Computed values

crystal & case & functional & remark & change in ionisation energy from the bare film (from the bulk band edge, mean of both faces) [eV] \\
\hline
slab model of the monoclinic Hf$_{0.5}$Zr$_{0.5}$O$_{2}$ (110) surface (P21/c, free-standing, 8 cation layers) & cations ordered in alternating Hf and Zr planes, 5 H$_{2}$O per surface, in-plane cell area 38 Å² & one-shot HSE06 on r2SCAN+rVV10 orbitals and geometries & not checked against measurements; some molecules are loosely bound and turn easily; sensitive to the arrangement of H & 0.59 \\
free-standing (111) slab of polar orthorhombic (Pca21) HfO$_{2}$ with 4 cation layers & P$_{s}$ along c, 1 × (OH⁻ on the + face, H⁺ on the − face) adsorbed per cell of area 45 Å² & one-shot HSE06 on r2SCAN+rVV10 orbitals and geometries & not checked against measurements; sensitive to the arrangement of H & -0.59 \\
slab model of the monoclinic ZrO$_{2}$ (100) surface (P21/c, free-standing, 6 cation layers) & 28 Å² surface cell, 2 O swapped for NH on each of the top and bottom faces & one-shot HSE06 on r2SCAN+rVV10 orbitals and geometries & not checked against measurements; sensitive to the arrangement of H & -1.62 \\